Calculations on F6 Li2 Ti1 in P-31m with TASK (remark: doubtful) yield a hole mass (harmonic mean over directions) of 2.436 m_e.

With mBEEF, we obtain for Ga1 Lu1 Se2 in Pm a hole mass (harmonic mean over directions) of 0.087 m_e.

Calculations on LiIrSSe in R3m with MS-PBEl yield a hole mass (harmonic mean over directions) of 1.047 m_e.

With MS-PBEl, we obtain for Br1 Ga1 I2 in P-1 (remark: doubtful) a hole mass (harmonic mean over directions) of 2.291 m_e.

With MS-PBEl, we obtain for ordered Mg0.5Zn0.5KH3 in Fm-3m a hole mass (harmonic mean over directions) of 0.537 m_e.

With LDA, we obtain for ordered BaSi0.5Ge0.5Se3 in C2 a hole mass (harmonic mean over directions) of 0.432 m_e.

With GLLB-SC, we obtain for Ca1 Pb2 S3 in P-3m1 a hole mass (harmonic mean over directions) of 0.313 m_e.

With r2SCAN, we obtain for ordered Cs0.5K0.5Ga0.5In0.5Cl3 in R3 a hole mass (harmonic mean over directions) of 0.987 m_e.

With PBEsol, we obtain for Al3 In1 O8 Sn1 in Cm (remark: doubtful) a hole mass (harmonic mean over directions) of 3.616 m_e.

Calculations on ordered Mg0.25Zn0.5Cd0.25Te in Pm with PBEsol yield a hole mass (harmonic mean over directions) of 0.238 m_e, a shear modulus (Hill average) of 17.24 GPa, a Young's modulus (Hill average) of 45.70 GPa, a Poisson's ratio (Hill average) of 0.326 and a longitudinal speed of sound in a polycrystal of 3.561 km/s.

Calculations on Cs2 H6 Sn1 in P-3m1 with r2SCAN+SOC (remark: doubtful) yield a hole mass (harmonic mean over directions) of 1.159 m_e.

Calculations on As1 Au2 O8 P1 Sr2 in Amm2 with r2SCAN+D3(BJ) yield a hole mass (harmonic mean over directions) of 1.192 m_e and a highest zone-centre vibration of the computed cell of 1021 cm⁻¹.

With LDA, we obtain for As1 Mg1 P1 Sn1 in I212121 a hole mass (harmonic mean over directions) of 0.201 m_e.

With r2SCAN+D4, we obtain for ordered In0.5Al0.25Ga0.25Se in P1 a hole mass (harmonic mean over directions) of 0.508 m_e.

Calculations on SiTeS in I212121 with PBEsol yield a hole mass (harmonic mean over directions) of 0.623 m_e, a shear modulus (Hill average) of 14.96 GPa, a Young's modulus (Hill average) of 36.53 GPa, a highest zone-centre vibration of the computed cell of 499.8 cm⁻¹, an energy of mixing from SiS2 and SiTe2 in the I-42d structure of 32.28 meV/atom and a Poisson's ratio (Hill average) of 0.221.

With rev-vdW-DF2, we obtain for ordered CaSn2Se0.5S2.5 in Cmmm a hole mass (harmonic mean over directions) of 0.233 m_e.